| crystal | symmetry | case | theory | electron affinity χ [eV] | lab value |
|---|---|---|---|---|---|
| BiSbI6 | - | 2D slab | DFT (PBEsol) | 3.92 | - |
| ceria (cerium dioxide) | Fm-3m, No. 225 | (111) face, 12.5-Å-thick slab | HSE06 hybrid DFT | 3.71 | CeO2 (Fm-3m): electron affinity 4 eV (from conduction band minimum versus vacuum) |